Sc$_3$Ru$_2$Au in P4/mmm, (101) surface plane, 12.3 Å film by DFT-LDA → electronic density of states near the Fermi level (within about 0.2 eV) 0.560 states/eV per atom